First-principles data

glassy Si0.55Al0.45O0.744N0.687 by r2SCAN+rVV10 (remark: a learned potential made the glass) -> material density 2.945 g cm⁻³, Young's modulus 177 GPa, mean cationic coordination number ⟨CN⟩ 4.13, avg. bond length 1.766 angstrom, per-atom formation energy -2.09 eV per atom
glassy Si0.67Ca0.19Ba0.14O0.544N0.751 by r²SCAN (remark: a learned potential made the glass) -> static k value 9.72